DFT results

| Formula | Case | Method | Remark | Decadic logarithm of the reaction probability per incident molecule at 400 °C |
|---|---|---|---|---|
| bare TiN(100) | reaction [C2H5O]* + MoOCl4 → Cl* + [C2H5O]MoOCl3 at a full inhibitor layer of ethanol (bound by EtOH → C2H5O* + ½ H2; 6.7 per nm²), 1.78 nm² cell, gas at 10 Pa | transition-state theory on rev-vdW-DF2//r²SCAN+rVV10 | not checked against measurements; each molecule is taken to wait as the bound ion; from a constrained structure, not a true saddle; with estimated vibrations | -13.2 |